First-principles data

According to GGA-PBE, alpha-lithium aluminate (biaxially strained by +1.2% in the (0001) plane) has a strain-induced change in total energy of 3.431 meV/atom and a ⟨σ_∥⟩ (tension positive) of 5.413 GPa.
According to rigid-ion Morse (force field), CaBa4O5 (space group I4/mmm) (biaxially strained by -1.6% in the (100) plane) has a strain-induced change in total energy of 3.592 meV/atom and a ⟨σ_∥⟩ (tension positive) of -1.891 GPa.
At the r²SCAN level, W2NbZrN4 (space group Pmm2) (biaxially strained by -1.5% in the (001) plane) shows a calculated energy band gap of 0.00 eV.
According to GGA-PBEsol, FeNi (space group Pmmn) has a unit-cell edge length a of 2.503 Å, a lattice constant b of 3.407 Å, a cell parameter along the c axis of 5.074 Å, a mass density of 8.791 g/cm³ and an average nearest-neighbour interatomic distance of 2.435 Å. Measurements on FeNi (tetrataenite, P4/mmm) find a density of 8.28 g/cm³.
According to GW (G₀W₀@LDA), Cu2O (space group Pn-3m) (+2.4% biaxial strain in the (111) plane) has a calculated energy band gap of 1.23 eV. In the lab, unstrained Cu2O (Pn-3m) shows a band gap of 2.1 eV (298 K).
According to HSE, 2H delafossite CuYO2 (P = 9 GPa) has a calculated energy band gap of 4.07 eV. In the lab, CuYO2 (phase not stated) at ambient pressure shows an optical gap of 3.5 eV.
According to r²SCAN, CuMnO2F2 (space group P21/c) has a magnetic moment of 0.67 μB per atom.
At the MACE-MPA-0 (machine-learned potential) level, NiFe2Mo2Si4 (space group P3m1) shows a volume of 13.9 Å³/atom.